bare Cu(111), RuO4 adsorbed on a full inhibitor layer of CF3COOH (bound by CF3COOH → C2O2F3* + ½ H2; 6.1 per nm²), less one molecule per cell,, 1.48 nm² cell / r2SCAN+rVV10 (remark: the inhibitors move aside, over an unknown barrier) / closest approach of the molecule's O to any surface Cu atom: 1.94 Å / height of the precursor Ru atom above the topmost heavy atom of the undisturbed layer: -2.3 Å / adsorbate net charge from Bader analysis: -1.70 e